Calculated properties

| Formula | Case | Method | Remark | Result |
|---|---|---|---|---|
| gaseous GaMe2Et | name: ethyldimethylgallium | G0W0@ωB97X-D3(BJ)//ωB97X-D3(BJ) | not checked against measurements | vertical ionization energy from occupied level 8 (counted from the HOMO, degenerate levels as one) 15.0 eV; vertical ionization energy from occupied level 9 (counted from the HOMO, degenerate levels as one) 19.9 eV; vertical ionization energy from occupied level 10 (counted from the HOMO, degenerate levels as one) 21.7 eV; vertical ionization energy from occupied level 11 (counted from the HOMO, degenerate levels as one) 23.7 eV; vertical ionization energy from occupied level 12 (counted from the HOMO, degenerate levels as one) 25.3 eV; vertical ionization energy from occupied level 13 (counted from the HOMO, degenerate levels as one) 25.4 eV |
| gaseous In(NH2)(NHtBu)2 | name: amidobis(tert-butylamido)indium | G0W0@ωB97X-D3(BJ)//ωB97X-D3(BJ) | not checked against measurements | vertical ionization energy from occupied level 8 (counted from the HOMO, degenerate levels as one) 13.0 eV; vertical ionization energy from occupied level 9 (counted from the HOMO, degenerate levels as one) 13.0 eV; vertical ionization energy from occupied level 10 (counted from the HOMO, degenerate levels as one) 13.4 eV; vertical ionization energy from occupied level 11 (counted from the HOMO, degenerate levels as one) 13.8 eV; vertical ionization energy from occupied level 12 (counted from the HOMO, degenerate levels as one) 14.3 eV; vertical ionization energy from occupied level 13 (counted from the HOMO, degenerate levels as one) 15.1 eV |
| gaseous TeHEt | name: ethylhydridotellurium | G0W0@ωB97X-D3(BJ)//ωB97X-D3(BJ) | not checked against measurements | vertical ionization energy from occupied level 8 (counted from the HOMO, degenerate levels as one) 19.0 eV; vertical ionization energy from occupied level 9 (counted from the HOMO, degenerate levels as one) 21.0 eV; vertical ionization energy from occupied level 10 (counted from the HOMO, degenerate levels as one) 24.6 eV |
| gaseous GaF3(NCMe) | name: (acetonitrile)trifluorogallium | G0W0@ωB97X-D3(BJ)//ωB97X-D3(BJ) | not checked against measurements | vertical ionization energy from occupied level 8 (counted from the HOMO, degenerate levels as one) 19.6 eV; vertical ionization energy from occupied level 9 (counted from the HOMO, degenerate levels as one) 26.9 eV; vertical ionization energy from occupied level 10 (counted from the HOMO, degenerate levels as one) 27.1 eV; vertical ionization energy from occupied level 11 (counted from the HOMO, degenerate levels as one) 31.2 eV; vertical ionization energy from occupied level 12 (counted from the HOMO, degenerate levels as one) 35.1 eV |